Computed values

## Lu₅Se₄ (R3̄m, rhombohedral)
r²SCAN results
B_0: 78 GPa

## Pd16S7 (I-43m)
r²SCAN results
B_0: 144 GPa

## TiMoAl₆ (P4/mmm, tetragonal)
r²SCAN results
B_0: 134 GPa

## CaAuO₂ (C2/m, monoclinic)
r²SCAN results
B_0: 105 GPa

## SrNiF₄ (Cmc2₁, orthorhombic)
r2SCAN+U results
B_0: 77 GPa

## LaMn₂P₂ (I4/mmm, tetragonal)
r²SCAN results
B_0: 79 GPa

## SrCu(AsO₄)F (P2₁2₁2₁, orthorhombic)
r2SCAN+U results
B_0: 77 GPa

## C₈N₂F₄ (P2₁2₁2₁, orthorhombic)
r2SCAN+rVV10 results
B_0: 13 GPa

## perovskite magnesium metagermanate (Pnma, orthorhombic)
r²SCAN results
B_0: 216 GPa
expt.: bulk modulus 229 GPa (perovskite)

## Sc12Co5Al (Immm)
GGA-PBEsol results
B_0: 85 GPa

## Y₂In₂Se₅ (P3m1, trigonal)
r2SCAN+rVV10 results
B_0: 29 GPa

## Pr₃CuN₃ (P4/mmm, tetragonal)
r2SCAN+rVV10 results
B_0: 132 GPa

## LiPd₈Sb₂ (Immm, orthorhombic)
r²SCAN results
B_0: 136 GPa

## Ho₂IrCu (P2₁/m, monoclinic)
r²SCAN results
B_0: 95 GPa

## α-quartz BeF2 (P3121)
r²SCAN results
B_0: 24 GPa
expt.: BeF2 (amorphous): bulk modulus 19 GPa (adiabatic)

## Pd₄Pt₅ (I4/mmm, tetragonal)
r2SCAN+rVV10 results
B_0: 241 GPa

## wurtzite-stannite copper cadmium germanium sulfide (Pmn2₁, orthorhombic)
r²SCAN results
B_0: 76 GPa

## Cs₂GeSe₃ (C2/m, monoclinic)
r2SCAN+rVV10 results
B_0: 15 GPa

## V₃BO₆ (Pnma, orthorhombic)
r²SCAN results
B_0: 211 GPa

## Sc₄Ga₂O (I4/mmm, tetragonal)
GGA-PBEsol results
B_0: 94 GPa

## Ta₂Au (Fmmm, orthorhombic)
r²SCAN results
B_0: 206 GPa

## CsScO₂ (Fd3̄m, cubic)
r²SCAN results
B_0: 69 GPa

## K2PbO3 (Cmc21)
r²SCAN results
B_0: 45 GPa

## RbSbS3 (P21)
r2SCAN+rVV10 results
B_0: 19 GPa